crystal	symmetry	system	theory	electron affinity [eV]
Ga3AlN4	Cm	(010) surface, 4.7 Å film	DFT (LDA)	4.41